crystal  symmetry  system  functional  calculated energy band gap [eV]
AgSbCl4  #12  +3% biaxial strain in the (100) plane  vdW-DF-cx  1.38